Calculated properties

According to r2SCAN+D3(BJ), monoclinic SSe₂Ti (P2₁/m) has an energy of mixing from TiS3 and TiSe3 in the P21/m structure of 7.628 meV/atom.